{"compound": "α-cristobalite SiO₂(101) with 4.9 single Si-OH groups per nm²", "system": "etch step (*CH2)2(*O)SiF + HCl(g) → (*CH2)(*O)SiClF + *CH3 (HCl breaking the Si-C back bond; CH2 in place of two of the site's O neighbours), 1.63 nm² cell", "method": "HSE06-D3(BJ)//r2SCAN+rVV10", "remark": "not checked against measurements", "adsorption energy of the reactant in the initial state, negative when bound [eV]": -0.51, "energy of reaction, separated reactants to product [eV]": 0.01, "energy of reaction at the most stable site found, referenced to the separated reactants [eV]": -0.19}
{"compound": "Si(100)-(2×1) slab fully Cl-capped at the dimers, one Cl per dimer atom", "system": "etch step (*Ge)2(*SiCl)SiCl + HCl(g) → (*Ge)2SiCl2 + *SiHCl (HCl breaking the Si-Si dimer bond; Ge in place of two of the site's Si neighbours), 1.18 nm² cell", "method": "HSE06-D3(BJ)//r2SCAN+rVV10", "remark": "not checked against measurements", "adsorption energy of the reactant in the initial state, negative when bound [eV]": -0.17, "energy of reaction, separated reactants to product [eV]": -0.13}
{"compound": "bare GaAs(110)", "system": "reaction Hf(NMe2)4 → Hf(NMe2)3* + NMe2* (dissociative adsorption), 1.35 nm² cell", "method": "ωB97M-V//r2SCAN+rVV10", "remark": "not checked against measurements", "ΔE_ads before reaction (negative if bound) [eV]": -2.22, "product energy referenced to the separated reactants [eV]": -1.32, "reaction energy for the lowest-energy site found, from separated reactants to product [eV]": -1.80}
{"compound": "β-Si₃N₄(0001) surface with 6.0 NH₂/nm² and 6.0 NH/nm²", "system": "reaction N-MoCl4* + NH3 → N-MoCl3(NH2)* + HCl (co-reactant's ligand exchange; following N-H* + MoCl5 → N-MoCl4* + HCl; the grafted Mo is bonded to one N of the surface; one surface proton has also moved), 1.50 nm² cell", "method": "RPBE//r2SCAN+rVV10", "remark": "not checked against measurements", "ΔE_ads before reaction (negative if bound) [eV]": -0.36}
{"compound": "hydroxylated ZnO (wurtzite) (0001), 5.6 bridging OH/nm^2", "system": "reaction O-ZnEt* + O3 → O-Zn(OOOEt)* (oxidant's insertion; following O-H* + ZnEt2 → O-ZnEt* + C2H6; the grafted Zn is bonded to one O and one OH of the surface), 1.08 nm² cell", "method": "rev-vdW-DF2//r2SCAN+rVV10", "remark": "not checked against measurements; an electron probably moves on adsorption; its electronic state is in doubt; the polar slab has an unscreened field; the surface has already gained unpaired spins", "ΔE_ads before reaction (negative if bound) [eV]": -1.31}
{"compound": "clean GaN(11-20)", "system": "reaction H2O(g) → OH* + H* (dissociative adsorption; OH goes to the Ga atom and H to the N atom) at two bonded surface atoms (bare Ga and bare N), 1.14 nm² cell", "method": "r2SCAN+rVV10", "remark": "not checked against measurements", "ΔE_ads before reaction (negative if bound) [eV]": -1.58, "product energy referenced to the separated reactants [eV]": -1.71}
{"compound": "Si(001)-2×1 with H background coverage around the reaction site and one Ga surface atom at the nearest like site not bonded to that site", "system": "reaction SiHCl3(g) → SiHCl2* + Cl* (dissociative adsorption) at the two atoms of one dimer (bare Si and bare Si), no H on Ga, 2.36 nm² cell", "method": "HSE06-D3(BJ)//r2SCAN+rVV10", "remark": "not checked against measurements", "ΔE_ads before reaction (negative if bound) [eV]": -0.64, "product energy referenced to the separated reactants [eV]": -2.65}
{"compound": "Pt(111), with a quarter layer of O in fcc hollows (2×2)", "system": "etch step HF(g) → F (on 1 Pt) + H (on 1 O) (HF splitting its H-F bond, starting over Pt and O), 1.07 nm² cell", "method": "RPBE//r2SCAN+rVV10", "remark": "not checked against measurements; its electronic state is in doubt", "adsorption energy of the reactant in the initial state, negative when bound [eV]": 0.05, "energy of reaction, separated reactants to product [eV]": 0.31}
{"compound": "otherwise H-covered Si(001)-2×1, with one Ge atom just under the site", "system": "reaction Si2H6(g) → SiH3* + SiH3* (dissociative adsorption) at the two atoms of one dimer (bare Si and bare Si), 2.36 nm² cell", "method": "rev-vdW-DF2//r2SCAN+rVV10", "remark": "not checked against measurements", "ΔE_ads before reaction (negative if bound) [eV]": -0.42, "product energy referenced to the separated reactants [eV]": -2.48}
{"compound": "Ge(111) with every top Ge atom bearing a single Cl", "system": "etch step (*Ge)3GeCl + HCl(g) → (*Ge)2GeCl2 + *GeH (HCl breaking the Ge-Ge back bond), 1.25 nm² cell", "method": "HSE06-D3(BJ)//r2SCAN+rVV10", "remark": "not checked against measurements", "adsorption energy of the reactant in the initial state, negative when bound [eV]": -0.16, "energy of reaction, separated reactants to product [eV]": 1.20}
{"compound": "clean AlN(101̄0) slab", "system": "etch step *AlCl2 + Cl2(g) → *AlCl2-Cl + Cl (on 1 Al and 1 N) (Cl2 splitting its Cl-Cl bond; once the site has reacted with 2 Cl2), 0.93 nm² cell", "method": "r2SCAN+rVV10", "remark": "not checked against measurements", "adsorption energy of the reactant in the initial state, negative when bound [eV]": -1.22}
{"compound": "chlorinated rutile TiO₂(110) (2.6 terminal Cl/nm², 2.6 bridging Cl/nm²)", "system": "etch step *TiCl + HCl(g) → *TiCl-Cl + H (on 1 O) (HCl splitting its H-Cl bond), 1.15 nm² cell", "method": "r2SCAN+rVV10", "remark": "not checked against measurements; includes the strain of a crowded layer; sensitive to the slab's thickness", "adsorption energy of the reactant in the initial state, negative when bound [eV]": -0.68}
{"compound": "m-HfO₂(001) surface hydroxylated with 7.6 bridge-bonded OH per nm²", "system": "reaction O-H* + Hf(NMe2)4 → O-Hf(NMe2)3* + HNMe2 (first ligand exchange), 1.06 nm² cell", "method": "ωB97M-V//r2SCAN+rVV10", "remark": "not checked against measurements", "ΔE_ads before reaction (negative if bound) [eV]": -2.74, "reaction energy from separated reactants to separated products [eV]": -2.60, "ΔE_rxn from the separated reactants to the separated products, at the most favourable site found [eV]": -3.16, "energy of reaction from isolated reactants to adsorbed products, before any product desorbs [eV]": -2.90, "product desorption energy [eV]": 0.31}
{"compound": "fluorinated α-Al₂O₃(0001) with 10.2×10¹⁴ F/cm²", "system": "ligand transfer F* + Hacac → acac* + HF, which hands acac to a top Al atom (originally bonded to 2 O and 2 F), 1.37 nm² cell", "method": "r2SCAN+rVV10", "remark": "not checked against measurements; the starting site has a lower form", "adsorption energy of the reactant in the initial state, negative when bound [eV]": -1.91, "reaction energy from the separated reactants to the separated products [eV]": -1.23, "energy of reaction from the isolated reactants to the adsorbed products, without desorption [eV]": -1.74, "E_des of the gaseous product [eV]": 0.52}
{"compound": "diamond(111), with one H on each top C atom", "system": "etch step (*C)3CH + H2O(g) → (*C)3C(OH) + H2(g) (H2O replacing H), 0.88 nm² cell", "method": "HSE06-D3(BJ)//r2SCAN+rVV10 with a ωB97M-V cluster correction", "remark": "not checked against measurements", "adsorption energy of the reactant in the initial state, negative when bound [eV]": -0.10, "reaction energy from the separated reactants to the separated products [eV]": 0.91, "energy of reaction from the isolated reactants to the adsorbed products, without desorption [eV]": 0.85, "E_des of the gaseous product [eV]": 0.06}
{"compound": "fluorinated beta-Ga₂O₃(010), 11.6 F/nm²", "system": "ligand transfer F* + Al(CH3)3 → CH3* + AlF(CH3)2, which hands CH3 to a top Ga atom (originally bonded to 3 F and 2 O; already with 1 CH3 in place of as many F), 1.37 nm² cell", "method": "HSE06-D3(BJ)//r2SCAN+rVV10", "remark": "not checked against measurements; a ligand has nearly transferred in the adsorbed state; the surface is metastable, as it has a lower form", "adsorption energy of the reactant in the initial state, negative when bound [eV]": -2.04}